Computed values

## beta1-Ni₃Si, +2.25% [110]/[001] shear strain
r2SCAN+rVV10 results
density of states within about 0.2 eV of the Fermi level: 0.540 states/eV per atom
mean Fermi velocity: 1.597 10⁵ m/s
energy relative to the unstrained cell: 2.519 meV/atom
shear stress: 3.483 GPa

## AlB₃As₄ in No. 160
DFT-PBEsol results
density of states within about 0.2 eV of the Fermi level: 0.085 states/eV per atom

## Fe₇Ga in No. 139, +3% biaxial strain parallel to (110), zero out-of-plane strain
DFT-PBEsol results
density of states within about 0.2 eV of the Fermi level: 0.783 states/eV per atom
spin polarisation near the Fermi level: -12.84 %
largest spin moment on one atom: 2.422 μB
energy relative to the unstrained cell: 20.92 meV/atom
mean in-plane stress, positive in tension: 10.05 GPa

## Sn₃TeSe₅ in No. 156
rVV10 results
density of states within about 0.2 eV of the Fermi level: 0.235 states/eV per atom
shear modulus (Hill average): 13.42 GPa
Young's modulus (Hill average): 35.55 GPa
elastic constant C11: 77.13 GPa
elastic constant C12: 29.66 GPa
elastic constant C13: 22.69 GPa